{"compound": "cadmium zinc sulfide Cd3ZnS4", "space_group": "P-43m", "system": "constrained to the Cd3ZnSe4 lattice", "method": "GGA-PBEsol", "compression modulus [GPa]": 33}
{"compound": "2H-AgCoO2", "system": "(0001)-plane biaxial strain: +1.5%", "method": "r²SCAN", "strain energy [meV atom⁻¹]": 5.413, "average of the two in-plane principal stresses (tension taken as positive) [GPa]": 5.163}